Simulation summary

Q: What does r2SCAN with HSE06 band edges give for a largely disordered LaW/Al₂O₃ gate stack, with 2 interfacial O atoms per nm² (remark: a learned potential made the glass; doubtful)?
A: The hole barrier is 5.325 eV.

Q: What does r2SCAN with HSE06 band edges give for a crystalline Nb₃W/Al₂O₃ gate stack (remark: a learned potential made the glass; doubtful)?
A: The hole barrier is 4.39 eV.

Task: estimate the r2SCAN with HSE06 band edges result for an Ag₃W/ZrO₂ gate stack (remark: a learned potential made the glass; doubtful).
Answer: hole barrier 3.92 eV

Task: estimate the r2SCAN with HSE06 band edges result for Rh on amorphous ZrO2 (remark: a learned potential made the glass; doubtful).
Answer: hole barrier 3.146 eV

Task: estimate the r2SCAN with HSE06 band edges result for a crystalline IrMo/HfO₂ gate stack, with 2 interfacial O atoms per nm² (remark: a learned potential made the glass; doubtful).
Answer: hole barrier 3.331 eV

Q: What does r2SCAN with HSE06 band edges give for a Mn/Al₂O₃ gate stack (remark: a learned potential made the glass; doubtful)?
A: The hole barrier is 4.133 eV.

Task: estimate the r2SCAN with HSE06 band edges result for a crystalline Ti₃WC₄/Al₂O₃ gate stack (remark: a learned potential made the glass; doubtful).
Answer: hole barrier 4.149 eV

Task: estimate the r2SCAN with dielectric-dependent hybrid r2SCAN band edges result for amorphous Si3N4 on GaAs(001) (remark: not checked against measurements).
Answer: hole barrier 1.19 eV and photoemission threshold 3.62 eV

Task: estimate the r2SCAN with HSE06 band edges result for a crystalline HfTa/ZrO₂ gate stack, with 2 interfacial O atoms per nm² (remark: a learned potential made the glass; doubtful).
Answer: hole barrier 4.191 eV

Q: What does r2SCAN with hybrid band edges give for the GaN/Ta₀.₉Si₀.₁O₂.₄₅ interface (remark: a learned potential made the glass)?
A: The hole barrier is 1.308 eV.

Task: estimate the r2SCAN with HSE06 band edges result for a largely disordered Sc₃Cd/ZrO₂ gate stack, with 2 interfacial O atoms per nm² (remark: a learned potential made the glass; doubtful).
Answer: hole barrier 4.369 eV

Task: estimate the r2SCAN with HSE06 band edges result for Tl3Y on amorphous SiO2 (remark: a learned potential made the glass; doubtful).
Answer: hole barrier 5.494 eV